C (Fd-3m), S-O pair (S_C–O_C), charge +2 by DFT-r2SCAN (remark: such values missed their lab check; one k-point can split like atoms by about 0.3 eV) => initial-state C 1s BE shift vs. the perfect crystal (avg. of 3 atoms, 1.9 Å from defect center) 3.55 eV, initial-state C 1s BE shift vs. the perfect crystal (avg. of 3 atoms, 2.3 Å from defect center) 2.28 eV, initial-state C 1s BE shift vs. the perfect crystal (avg. of 2 atoms, 2.6 Å from defect center) 1.93 eV, initial-state C 1s BE shift vs. the perfect crystal (avg. of 3 atoms, 3.1 Å from defect center) 1.44 eV, mean C 1s BE shift vs. defect-free bulk in the initial-state approximation (3 atoms 3.5 Å from the defect centre, lower-valued of 2 groups at this distance) 1.32 eV, average initial-state C 1s core-level shift (CLS, binding-energy scale) from pristine bulk for 2 atoms in the shell 3.5 Å from the defect center, higher in value of the shell's 2 environments 1.47 eV